Compound & Space group & Theory & Remark & ΔE_mix vs. Cmcm FeAl6 and Cmcm FeCd6 [meV per atom] \\
\hline
FeAl2Cd4 & C2/m & WC & doubtful: it includes the strain energy of another functional's geometry & 65.12 \\